Calculated properties

Calculations on *PF2 → *PF + *F over Mo(110) with r2SCAN+rVV10//rev-vdW-DF2 (remark: not checked against measurements) yield a reaction energy (each species adsorbed separately) of -1.41 eV.
With rev-vdW-DF2//r2SCAN+rVV10, we obtain for the reaction [C5H7O2]* + CoCp(CO)2 → [C5H7O2]Co(C5H5)(CO)* + CO (CoCp(CO)2 = dicarbonyl(cyclopentadienyl)cobalt) at a full inhibitor layer of acetylacetone (enol) (bound by Hacac → C5H7O2* + ½ H2; 2.5 per nm²) on clean Ru(0001) surface (1.57 nm² of surface per supercell) (remark: not checked against measurements) a reaction energy (from the separated reactants to the adsorbed products) of 1.57 eV and a reaction energy (from the separated reactants to the separated products) of 1.69 eV.
Calculations on the reaction O-H* + Mo(cht)(CO)3 → O-Mo(CO)3(cht·H)* (Mo(cht)(CO)3 = tricarbonyl(cycloheptatriene)molybdenum) at a full inhibitor layer of butylphosphonic acid (bound by BuPO3H2 + OH* → PC4H10O3* + H2O; 3.4 per nm²) on amorphous SiO2 with 4.1 OH/nm² (1.45 nm² of surface per supercell) with optB88-vdW//r2SCAN+rVV10 (remark: not checked against measurements; one patch of a glass that a learned potential made; the slab has a lower form) yield a reaction energy (from the separated reactants to the adsorbed products) of 0.84 eV.
Calculations on the reaction Rh(cyclo[CH2CHCHCHCHCH])(EtCp)* → Rh(EtCp)* + cyclo[CH2CHCHCHCHCH]* on Rh(211) with RPBE//rev-vdW-DF2 (remark: this method puts whole depositions too far uphill; a bond is so stretched that an adsorbate may be little more than its pieces) yield a reaction energy (each species adsorbed separately) of -0.54 eV.
Calculations on the surface reaction RhCl(CO)2(ads) + H(ads) → Rh(CO)2(ads) + HCl(ads) on Al/Rh-terminated RhAl(110) with RPBE//rev-vdW-DF2 (remark: this method puts whole depositions too far uphill) yield a reaction energy (each species adsorbed separately) of 0.43 eV.